According to PBEsol, monoclinic Co2Ir2GeSi3 (Pm) (at the lattice parameters of Co2Ni2GeSi3) has an electronic DOS in a window of about ±0.2 eV centered on the Fermi energy of 0.509 states/eV per atom. According to PET-MAD-S 1.6 (machine-learned potential), rhombohedral Hf4TiC2N3 (R3m) (ε_[0001] = -0.75%, uniaxial) has a volume of 11.5 Å^3/atom.